DFT-PBE predicts that the (100) surface of MoCoSi (molybdenum cobalt silicide) in No. 62 (12.1-Å-thick slab) has a work function of 4.78 eV. PBE+SOC gives ordered Hf₀.₅Zr₀.₅C (110) in No. 123 (11.5-Å-thick slab) a calculated energy gap of 0.00 eV. DFT-PBE predicts that Ga3Al2PSbAs3 in Cm has a ΔHf of -0.34 eV atom⁻¹. DFT-PBE predicts that a neutral v_N center in ScN (scandium nitride) in No. 139 (biaxially strained by -3% in the (001) plane, supercell of 32 atoms, nitrogen-rich) has a formation energy of 3.34 eV.